Simulation summary

Formula & Symmetry & Case & Theory & Remark & Result \\
\hline
La3Sn5 & Cmcm & r2SCAN structure, axes b < a < c & r2SCAN + Boltzmann transport with a constant relaxation time & this method missed its lab check on Hall coefficients for a constant mean free path & low-field Hall coefficient R$_{0}$ for H ∥ a at T = 295 K -7.42 ×10⁻¹⁰ m³/C; low-field ordinary Hall constant at 295 K for a field applied along the b direction (positive if hole-like) -11.9 ×10⁻¹⁰ m³/C; low-field ordinary Hall coefficient R$_{H}$ at 295 K for B ∥ c -5.25 ×10⁻¹⁰ m³/C; direction-averaged ordinary low-field Hall coefficient R$_{H}$ at 295 K (negative for electrons) -8.17 ×10⁻¹⁰ m³/C \\
TS2 for Sc–O cleavage in Sc(OH)$_{2}$(H$_{2}$O)-OSc(OH)$_{2}$(H$_{2}$O) (Sc$_{2}$O$_{3}$ cluster model) by F⁻ in water & - & 3 further explicit waters, etchant at 1 mol/L, a path on which the metal first binds the new group; at this point: Sc-O breaks & ωB97M-V/SMD//B3LYP-D4 & - & bond order (Wiberg) of the Sc–O linkage to the departing fragment 0.07; central Sc atomic charge (IAO) 1.40 e; leaving-oxygen IAO charge -0.90 e \\